DFT results

Calculations on PbGe3 (C2/m) with HSE06 yield a volume of 27.1 Å³/atom.
Calculations on ordered Sn0.25Ge0.125Si0.625 (P-42m) with PET-MAD-S 1.6 (machine-learned potential) yield a volume of 23.9 Å³/atom.
With PET-MAD-S 1.6 (machine-learned potential), we obtain for Ba3Ga2O6 (I4/mmm) a volume of 15.5 Å³/atom.
Calculations on GaAl3PAs3 (Amm2) (biaxially strained by -1.5% in the (001) plane) with PET-OMat-S (machine-learned potential) yield a volume of 22.5 Å³/atom.
With r2SCAN+D4, we obtain for CuAlSeTe (I212121) a volume of 24.1 Å³/atom.
Calculations on Ag2SnSb2 (R-3m) with PBEsol yield a volume of 23.7 Å³/atom.
With SCAN, we obtain for BaSrZrNbO6 (F-43m) a volume of 14.1 Å³/atom.
Calculations on Pd3Al (I4/mmm) with PBEsol yield a volume of 14.3 Å³/atom.
Calculations on Sc3SbSe2 (Immm) (at a pressure of 0.5 GPa) with PET-OMat-S (machine-learned potential) yield a volume of 22.1 Å³/atom.
With r2SCAN+D3(BJ)-ATM, we obtain for Hf2ZnN (R-3m) (biaxially strained by -2.4% in the (0001) plane) a volume of 14.8 Å³/atom.
With r2SCAN, we obtain for Ni4Ag (C2/m) a volume of 12.0 Å³/atom.
Calculations on ordered NiGa0.5Al0.5 (P4/mmm) with SG4 yield a volume of 11.8 Å³/atom.